Relaxed structures from a DFT study of these cases:
- interstitial S in ZrN (Fm-3m); S takes a site of N and pushes that atom out
- a neutral N vacancy in ZrN (Fm-3m)
- S trapped at a vacancy of N in ZrN (Fm-3m)
- a neutral Zr vacancy in ZrN (Fm-3m)
- S trapped at a vacancy of Zr in ZrN (Fm-3m)
- S migration by the interstitial mechanism in ZrN (Fm-3m); at rest S takes a site of N and pushes that atom out

They can include metastable forms, forms that only their symmetry keeps from distorting, and reference structures, such as a clean host or a free molecule. Many lattices were held, and may come from another functional. Learned potentials proposed many of the starting structures, and made any amorphous part.

A supercell (64 N, 1 S and 64 Zr atoms), relaxed in r2SCAN:
129
Lattice="0 9.1772 9.1772 9.1772 0 9.1772 9.1772 9.1772 0" pbc="T T T"
Zr 4.594 4.593 0.012
N 1.115 1.115 1.116
N 4.616 4.616 2.299
N 6.872 6.871 2.299
S 2.448 2.447 2.448
N 8.989 8.988 2.491
Zr 4.594 0.011 4.594
N 4.616 2.299 4.617
Zr 0.011 4.593 4.594
N 2.299 4.616 4.616
Zr 4.582 4.581 4.582
N 6.887 4.587 4.588
N 4.588 6.886 4.588
Zr 6.879 6.878 4.602
N 9.171 6.871 4.602
Zr 11.468 6.869 4.606
N 6.871 9.17 4.602
Zr 9.178 9.177 4.633
N 11.472 9.155 4.585
Zr 6.87 11.468 4.606
N 9.155 11.471 4.586
Zr 11.453 11.453 4.824
N 6.872 2.299 6.872
N 4.588 4.587 6.887
Zr 6.879 4.601 6.879
N 9.171 4.601 6.871
Zr 11.468 4.606 6.87
N 2.299 6.871 6.872
Zr 4.602 6.878 6.879
N 6.887 6.886 6.887
Zr 9.174 6.886 6.887
N 11.477 6.887 6.888
N 4.602 9.17 6.871
Zr 6.886 9.174 6.886
N 9.176 9.176 6.902
Zr 11.478 9.164 6.909
N 13.766 9.173 6.887
Zr 4.606 11.467 6.87
N 6.888 11.476 6.888
Zr 9.165 11.477 6.909
Zr 13.771 11.473 6.9
N 9.174 13.765 6.887
Zr 11.473 13.771 6.9
N 11.472 11.471 6.984
N 8.989 2.49 8.989
N 2.491 8.989 8.989
N 6.872 4.601 9.171
Zr 9.178 4.632 9.179
N 11.472 4.585 9.156
N 4.602 6.871 9.171
Zr 6.886 6.886 9.175
N 9.176 6.901 9.176
Zr 11.478 6.908 9.165
N 13.766 6.886 9.174
Zr 4.633 9.177 9.178
N 6.902 9.176 9.176
Zr 9.178 9.177 9.178
N 11.47 9.194 9.195
Zr 13.757 9.175 9.176
N 16.061 9.175 9.175
N 4.585 11.471 9.156
Zr 6.909 11.477 9.165
N 9.195 11.47 9.195
Zr 11.483 11.482 9.176
N 13.759 11.469 9.192
Zr 16.024 11.481 9.162
N 6.887 13.765 9.174
Zr 9.176 13.757 9.176
N 11.47 13.758 9.192
Zr 13.758 13.758 9.181
Zr 11.482 16.023 9.162
N 9.175 16.06 9.175
Zr 6.87 4.606 11.468
N 9.155 4.585 11.472
Zr 11.454 4.823 11.454
Zr 4.606 6.87 11.468
N 6.888 6.887 11.477
Zr 9.165 6.908 11.478
Zr 13.771 6.9 11.473
N 11.472 6.983 11.471
N 4.586 9.155 11.472
Zr 6.909 9.164 11.478
N 9.195 9.194 11.47
Zr 11.483 9.175 11.483
N 13.759 9.191 11.47
Zr 16.024 9.161 11.482
Zr 4.823 11.453 11.454
N 6.984 11.471 11.471
Zr 9.176 11.482 11.483
N 11.472 11.472 11.472
Zr 13.766 11.483 11.484
N 16.041 11.471 11.472
Zr 18.259 11.453 11.454
Zr 6.9 13.77 11.473
N 9.192 13.758 11.47
Zr 11.484 13.765 11.484
N 13.765 13.764 11.473
Zr 9.162 16.023 11.482
N 11.472 16.041 11.472
Zr 11.454 18.258 11.453
N 9.174 6.887 13.766
Zr 11.473 6.9 13.771
N 6.887 9.174 13.766
Zr 9.176 9.175 13.757
N 11.47 9.191 13.758
Zr 13.758 9.181 13.758
Zr 6.9 11.473 13.771
N 9.192 11.469 13.758
Zr 11.484 11.483 13.766
N 13.765 11.472 13.765
Zr 9.181 13.757 13.758
N 11.473 13.764 13.765
Zr 13.768 13.767 13.768
N 16.067 13.765 13.766
N 13.766 16.067 13.766
Zr 16.055 16.054 13.771
Zr 11.482 9.161 16.024
Zr 9.162 11.481 16.024
N 11.472 11.471 16.042
Zr 18.349 16.049 16.049
Zr 16.049 18.348 16.049
N 9.175 9.175 16.061
N 13.766 13.765 16.067
Zr 16.055 13.771 16.055
Zr 13.772 16.054 16.055
N 16.056 16.055 16.056
Zr 11.454 11.453 18.259
Zr 16.049 16.048 18.349
Zr 18.322 18.321 18.322

A supercell (64 N, 1 S and 64 Zr atoms), relaxed in r2SCAN:
129
Lattice="0 9.1772 9.1772 9.1772 0 9.1772 9.1772 9.1772 0" pbc="T T T"
N 4.605 4.62 2.264
Zr 6.882 4.601 2.291
N 6.875 6.883 2.292
Zr 9.155 6.873 2.3
Zr 6.879 9.166 2.291
N 9.164 9.156 2.297
S 2.296 2.366 2.366
N 2.295 5.062 4.087
N 4.605 2.265 4.62
Zr 6.881 2.291 4.601
Zr 0.107 4.582 4.582
Zr 4.484 4.58 4.58
N 6.809 4.586 4.587
Zr 9.151 4.581 4.581
N 4.586 6.901 4.573
Zr 6.869 6.881 4.591
N 9.171 6.857 4.586
N 11.469 9.026 4.601
Zr 9.152 9.139 4.59
N 6.876 9.173 4.59
N 9.161 11.441 4.62
Zr 6.884 11.465 4.604
Zr 11.471 11.207 4.806
N 2.294 4.089 5.062
N 6.875 2.292 6.883
Zr 9.155 2.3 6.873
N 4.586 4.572 6.902
Zr 6.869 4.591 6.881
N 9.171 4.586 6.857
Zr 0.016 6.877 6.877
N 2.294 6.878 6.878
Zr 4.571 6.877 6.878
N 6.868 6.879 6.879
Zr 9.158 6.871 6.871
N 11.47 6.851 6.851
Zr 11.473 9.116 6.911
Zr 2.295 9.175 6.891
N 4.592 9.186 6.889
Zr 6.878 9.169 6.887
N 9.168 9.156 6.89
N 13.775 9.156 6.891
Zr 4.61 11.476 6.87
N 6.891 11.469 6.883
Zr 9.171 11.455 6.909
Zr 13.774 11.453 6.907
N 9.177 13.749 6.897
Zr 6.898 13.77 6.88
N 11.473 11.436 7.004
Zr 11.47 13.791 7.083
N 11.469 4.601 9.026
Zr 9.152 4.59 9.139
Zr 11.473 6.911 9.116
Zr 6.879 2.291 9.166
N 9.164 2.297 9.156
N 6.877 4.59 9.173
Zr 2.295 6.891 9.175
N 4.592 6.888 9.186
Zr 6.878 6.887 9.169
N 9.169 6.889 9.156
N 13.775 6.891 9.157
N 2.296 9.171 9.171
Zr 4.597 9.179 9.18
N 6.881 9.176 9.176
Zr 9.165 9.177 9.178
N 11.473 9.188 9.188
Zr 13.78 9.178 9.178
N 16.058 9.176 9.176
Zr 18.346 9.18 9.18
N 4.605 11.47 9.156
Zr 6.89 11.47 9.167
N 9.18 11.473 9.195
Zr 11.469 11.455 9.208
N 13.763 11.472 9.195
N 6.89 13.767 9.173
Zr 9.166 13.771 9.207
Zr 13.779 13.771 9.206
N 9.175 16.064 9.186
N 11.473 13.758 9.276
Zr 11.473 4.806 11.207
N 9.161 4.62 11.44
N 11.473 7.004 11.435
Zr 6.884 4.604 11.465
Zr 4.61 6.87 11.476
N 6.891 6.883 11.47
Zr 9.171 6.909 11.455
Zr 13.774 6.907 11.453
N 4.605 9.156 11.47
Zr 6.89 9.167 11.47
N 9.18 9.195 11.473
Zr 11.469 9.208 11.455
N 13.763 9.195 11.472
Zr 4.747 11.475 11.475
N 6.936 11.473 11.473
Zr 9.161 11.48 11.481
N 11.475 11.489 11.488
Zr 13.783 11.48 11.481
N 16.007 11.475 11.475
Zr 18.198 11.471 11.471
N 9.18 13.768 11.486
Zr 11.472 13.761 11.476
N 13.766 13.764 11.484
N 11.471 16.01 11.48
Zr 11.472 18.224 11.463
N 9.177 6.897 13.749
Zr 6.898 6.879 13.77
Zr 11.47 7.083 13.791
N 6.89 9.173 13.767
Zr 9.166 9.207 13.771
Zr 13.779 9.206 13.771
N 11.473 9.276 13.758
N 9.18 11.486 13.768
Zr 11.472 11.475 13.761
N 13.766 11.484 13.764
N 11.47 13.758 13.758
Zr 13.792 13.76 13.761
N 16.139 13.762 13.762
Zr 11.474 16.041 13.771
N 13.774 16.036 13.759
Zr 13.79 18.317 13.766
N 11.471 11.479 16.01
Zr 11.474 13.771 16.041
N 13.774 13.759 16.036
Zr 13.784 16.048 16.048
N 9.175 9.186 16.064
N 16.078 16.058 16.058
Zr 16.064 18.347 16.064
Zr 11.472 11.464 18.224
Zr 13.79 13.766 18.317
Zr 16.064 16.063 18.347

A supercell (64 N, 1 S and 64 Zr atoms), relaxed in r2SCAN:
129
Lattice="0 9.1772 9.1772 9.1772 0 9.1772 9.1772 9.1772 0" pbc="T T T"
S 2.303 2.284 2.285
N 4.611 4.611 2.303
Zr 6.903 4.61 2.304
N 6.878 6.889 2.291
Zr 9.158 6.865 2.305
N 9.155 9.154 2.306
N 4.593 2.288 4.617
Zr 6.887 2.293 4.606
N 2.295 4.598 4.599
Zr 4.591 4.579 4.595
N 6.884 4.585 4.596
Zr 9.174 4.595 4.582
Zr 2.294 6.877 4.59
N 4.596 6.872 4.574
Zr 6.893 6.877 4.589
N 9.179 6.882 4.595
Zr 11.473 6.877 4.605
N 6.893 9.169 4.576
Zr 9.185 9.176 4.593
N 11.479 9.175 4.617
Zr 13.771 9.173 4.6
Zr 6.886 11.468 4.589
N 9.168 11.473 4.603
Zr 11.465 11.481 4.76
N 4.784 8.979 6.686
Zr 4.605 2.296 6.883
N 6.867 2.291 6.887
Zr 9.127 2.3 6.869
N 4.586 4.575 6.887
Zr 6.877 4.588 6.881
N 9.164 4.6 6.875
Zr 11.467 4.638 6.865
Zr 4.602 6.848 6.879
N 2.295 6.895 6.878
N 6.894 6.871 6.876
Zr 9.178 6.887 6.881
N 11.475 6.895 6.891
Zr 13.776 6.895 6.881
Zr 6.916 9.165 6.876
N 9.185 9.179 6.888
Zr 11.469 9.16 6.885
N 13.763 9.18 6.892
N 6.874 11.471 6.877
Zr 9.181 11.476 6.891
Zr 6.895 13.78 6.884
N 9.179 13.765 6.883
Zr 11.467 13.764 6.888
N 11.481 11.462 6.95
N 3.465 10.295 8.002
N 9.164 2.299 9.157
N 6.875 4.585 9.176
Zr 9.161 4.604 9.176
N 11.466 4.602 9.157
Zr 13.767 4.614 9.181
N 4.591 6.892 9.179
Zr 6.888 6.874 9.169
N 9.18 6.89 9.18
Zr 11.469 6.901 9.174
N 13.768 6.893 9.172
Zr 16.055 6.888 9.171
Zr 4.603 9.164 9.195
N 6.874 9.172 9.179
Zr 9.192 9.175 9.185
N 11.476 9.187 9.179
Zr 13.766 9.175 9.185
N 16.044 9.174 9.172
Zr 18.325 9.175 9.185
Zr 6.931 11.474 9.162
N 9.195 11.47 9.184
Zr 11.464 11.475 9.177
N 13.755 11.464 9.177
Zr 16.045 11.473 9.173
N 11.472 13.744 9.183
N 6.896 13.778 9.185
Zr 9.188 13.755 9.177
Zr 13.766 13.753 9.183
N 9.164 16.042 9.186
Zr 11.47 16.011 9.164
N 2.112 8.978 9.352
N 4.789 11.654 9.35
Zr 6.875 4.599 11.474
N 9.161 4.606 11.472
Zr 11.468 4.758 11.47
N 6.886 6.882 11.474
Zr 9.164 6.889 11.474
N 11.472 6.949 11.472
Zr 13.779 6.892 11.463
N 4.604 9.16 11.46
Zr 6.902 9.164 11.485
N 9.186 9.178 11.471
Zr 11.468 9.168 11.465
N 13.76 9.179 11.461
Zr 16.049 9.166 11.462
Zr 4.776 11.484 11.514
N 6.957 11.478 11.473
Zr 9.177 11.469 11.47
N 11.472 11.467 11.465
Zr 13.773 11.474 11.468
N 15.992 11.471 11.471
Zr 18.184 11.469 11.467
N 9.19 13.754 11.466
Zr 11.474 13.765 11.471
N 13.764 13.756 11.468
N 11.464 15.983 11.47
Zr 13.776 16.04 11.483
Zr 11.46 18.163 11.516
Zr 13.772 9.175 13.732
Zr 11.47 11.478 13.747
Zr 9.174 4.587 13.761
N 9.173 6.879 13.764
N 6.885 9.173 13.773
Zr 9.171 9.178 13.758
N 11.473 9.179 13.777
N 9.174 11.478 13.753
N 13.765 11.471 13.777
N 11.464 13.766 13.754
Zr 13.762 13.77 13.756
N 16.061 13.768 13.768
N 13.774 16.062 13.774
Zr 16.062 16.057 13.769
N 11.288 11.653 15.867
Zr 11.457 9.153 16.04
Zr 13.786 11.484 16.043
N 9.187 9.174 16.055
N 13.771 13.76 16.056
Zr 18.34 16.05 16.062
N 16.058 16.061 16.058
Zr 16.051 18.343 16.058
Zr 11.431 11.508 18.185

A supercell (63 N, 1 S and 64 Zr atoms), relaxed in r2SCAN:
128
Lattice="0 9.1772 9.1772 9.1772 0 9.1772 9.1772 9.1772 0" pbc="T T T"
Zr 0.001 0.001 0.001
Zr 4.587 4.587 0.002
S 2.294 2.294 2.294
N 4.602 4.602 2.293
Zr 6.889 4.6 2.293
Zr 4.6 6.889 2.293
N 6.882 6.882 2.294
Zr 9.165 6.875 2.296
Zr 6.875 9.165 2.296
N 9.163 9.163 2.296
Zr 4.587 0.001 4.588
N 4.602 2.292 4.602
Zr 6.889 2.292 4.601
Zr 0.001 4.587 4.588
N 2.292 4.602 4.602
Zr 4.587 4.587 4.588
N 6.887 4.589 4.589
Zr 2.292 6.889 4.601
N 4.589 6.887 4.589
Zr 6.883 6.884 4.595
N 9.176 6.88 4.59
Zr 11.47 6.873 4.599
N 6.88 9.176 4.59
Zr 9.178 9.178 4.587
N 11.471 9.161 4.604
Zr 6.872 11.469 4.599
N 9.161 11.471 4.604
Zr 11.473 11.473 4.758
Zr 4.6 2.292 6.89
N 6.882 2.294 6.883
Zr 9.165 2.295 6.876
Zr 2.292 4.6 6.89
N 4.589 4.589 6.888
Zr 6.883 4.594 6.884
N 9.176 4.59 6.88
Zr 11.469 4.599 6.873
N 2.294 6.882 6.883
Zr 4.594 6.883 6.884
N 6.882 6.882 6.883
Zr 9.171 6.881 6.882
N 11.471 6.882 6.883
Zr 2.295 9.165 6.876
N 4.589 9.176 6.881
Zr 6.881 9.171 6.881
N 9.175 9.176 6.884
Zr 11.472 9.166 6.893
N 13.766 9.175 6.886
Zr 4.599 11.47 6.873
N 6.882 11.471 6.883
Zr 9.166 11.473 6.893
N 11.472 11.472 6.949
N 9.175 13.766 6.886
Zr 6.876 2.295 9.165
N 9.163 2.295 9.164
N 6.88 4.59 9.176
Zr 9.178 4.586 9.178
N 11.471 4.604 9.162
Zr 2.295 6.876 9.165
N 4.589 6.88 9.176
Zr 6.881 6.881 9.172
N 9.176 6.883 9.176
Zr 11.472 6.893 9.167
N 13.766 6.885 9.176
N 2.295 9.163 9.164
Zr 4.586 9.178 9.178
N 6.883 9.176 9.176
Zr 9.179 9.179 9.18
N 11.473 9.181 9.182
Zr 13.764 9.179 9.179
N 16.055 9.176 9.177
N 4.604 11.471 9.162
Zr 6.892 11.472 9.167
N 9.181 11.473 9.182
Zr 11.469 11.469 9.171
N 13.76 11.471 9.182
N 6.885 13.767 9.176
Zr 9.179 13.764 9.179
N 11.471 13.76 9.182
Zr 13.763 13.763 9.179
N 9.176 16.055 9.177
Zr 6.872 4.599 11.47
N 9.161 4.604 11.472
Zr 11.472 4.758 11.473
Zr 4.599 6.872 11.47
N 6.882 6.883 11.472
Zr 9.166 6.892 11.473
N 11.472 6.948 11.473
N 4.604 9.161 11.472
Zr 6.892 9.166 11.473
N 9.181 9.181 11.473
Zr 11.469 9.171 11.469
N 13.76 9.182 11.472
Zr 4.758 11.473 11.473
N 6.949 11.472 11.473
Zr 9.17 11.469 11.47
N 11.471 11.471 11.472
Zr 13.771 11.473 11.474
N 15.993 11.47 11.47
Zr 18.184 11.47 11.47
N 9.182 13.76 11.472
Zr 11.473 13.771 11.473
N 13.761 13.761 11.47
N 11.47 15.993 11.47
Zr 11.469 18.184 11.47
N 9.175 6.885 13.767
N 6.885 9.175 13.767
Zr 9.179 9.179 13.765
N 11.471 9.182 13.761
Zr 13.763 9.178 13.764
N 9.182 11.471 13.761
Zr 11.473 11.473 13.772
N 13.761 11.469 13.761
Zr 9.178 13.763 13.764
N 11.469 13.761 13.761
Zr 13.763 13.763 13.763
N 16.059 13.766 13.767
N 13.766 16.059 13.767
Zr 16.061 16.061 13.771
N 11.47 11.47 15.994
N 9.176 9.176 16.055
N 13.766 13.766 16.059
Zr 16.061 13.771 16.061
Zr 13.771 16.061 16.062
N 16.059 16.059 16.06
Zr 18.348 16.058 16.059
Zr 16.058 18.348 16.059
Zr 11.469 11.47 18.185
Zr 16.059 16.059 18.349

A supercell (64 N, 1 S and 63 Zr atoms), relaxed in r2SCAN:
128
Lattice="0 9.1772 9.1772 9.1772 0 9.1772 9.1772 9.1772 0" pbc="T T T"
Zr 4.594 4.594 -0.001
N 2.296 2.296 2.297
N 4.588 4.589 2.29
N 6.883 6.883 2.292
Zr 9.176 6.928 2.258
Zr 6.911 9.172 2.266
Zr 9.177 11.398 2.298
N 9.177 9.109 2.505
N 4.588 2.289 4.589
N 2.289 4.589 4.589
Zr 4.587 4.595 4.588
N 6.887 4.589 4.59
Zr 9.177 4.598 4.586
N 4.588 6.887 4.589
Zr 6.88 6.884 4.589
N 9.177 6.882 4.583
Zr 11.472 6.884 4.591
Zr 4.588 9.166 4.589
N 6.883 9.176 4.58
N 11.47 9.175 4.577
Zr 6.884 11.467 4.588
N 9.175 11.467 4.564
Zr 11.469 11.468 4.588
Zr 9.176 13.771 4.595
Zr 9.18 9.164 4.669
N 6.88 2.293 6.88
N 4.589 4.589 6.887
Zr 6.893 4.585 6.893
N 9.175 4.582 6.876
Zr 11.46 4.588 6.893
N 2.292 6.883 6.884
Zr 4.588 6.884 6.881
N 6.881 6.888 6.882
Zr 9.178 6.895 6.876
N 11.473 6.884 6.881
Zr 13.764 6.886 6.881
Zr 2.265 9.172 6.912
N 4.579 9.176 6.884
Zr 6.879 9.184 6.88
N 9.174 9.194 6.921
Zr 11.475 9.181 6.881
N 13.776 9.177 6.884
Zr 4.587 11.467 6.885
N 6.883 11.475 6.884
Zr 9.178 11.488 6.878
N 11.471 11.474 6.883
Zr 13.766 11.468 6.887
Zr 6.887 13.767 6.888
N 9.178 13.788 6.888
Zr 11.467 13.764 6.889
S 9.16 1.004 9.164
N 9.199 2.696 9.195
Zr 4.585 4.598 9.178
N 6.876 4.582 9.176
N 11.48 4.584 9.179
Zr 9.17 4.762 9.172
Zr 2.257 6.928 9.177
N 4.582 6.882 9.178
Zr 6.875 6.895 9.179
N 9.178 6.945 9.178
Zr 11.475 6.9 9.176
N 13.77 6.877 9.177
Zr 16.099 6.925 9.179
N 2.504 9.11 9.178
N 15.845 9.102 9.175
Zr 4.669 9.164 9.181
N 6.92 9.194 9.175
Zr 9.175 9.177 9.176
N 11.435 9.197 9.179
Zr 13.684 9.161 9.175
Zr 2.298 11.397 9.177
Zr 16.063 11.406 9.178
N 4.563 11.467 9.176
Zr 6.877 11.488 9.179
N 9.178 11.457 9.179
Zr 11.476 11.485 9.175
N 13.79 11.466 9.179
Zr 9.176 13.722 9.177
N 6.887 13.788 9.178
N 11.464 13.782 9.178
N 9.173 16.008 9.174
N 9.178 9.196 11.435
Zr 11.442 18.348 11.442
Zr 6.892 4.588 11.461
N 9.178 4.584 11.481
Zr 11.46 4.589 11.461
Zr 4.59 6.884 11.473
N 6.88 6.884 11.474
Zr 9.175 6.9 11.476
N 11.47 6.881 11.471
Zr 13.762 6.883 11.474
N 4.576 9.175 11.471
Zr 6.88 9.181 11.476
Zr 11.472 9.176 11.473
N 13.775 9.177 11.471
Zr 4.587 11.468 11.47
N 6.882 11.474 11.471
Zr 9.175 11.485 11.477
N 11.47 11.474 11.471
Zr 13.769 11.466 11.468
N 16.059 11.474 11.476
Zr 6.887 13.764 11.468
N 9.177 13.783 11.465
Zr 11.466 13.769 11.467
N 13.765 13.764 11.467
N 11.47 16.062 11.47
Zr 9.174 9.161 13.685
Zr 6.88 6.886 13.765
N 9.176 6.877 13.771
Zr 11.473 6.884 13.763
N 6.883 9.177 13.777
N 11.47 9.177 13.775
Zr 6.886 11.468 13.767
N 9.178 11.466 13.79
Zr 11.467 11.466 13.77
N 13.765 11.463 13.765
N 11.466 13.764 13.766
Zr 13.765 13.775 13.766
N 16.063 13.765 13.765
N 13.763 16.063 13.764
Zr 13.765 18.344 13.766
N 9.174 9.103 15.847
Zr 9.178 6.925 16.1
Zr 9.177 11.406 16.062
N 11.475 11.474 16.059
N 13.764 13.764 16.064
N 16.061 16.061 16.062
Zr 16.084 18.347 16.084
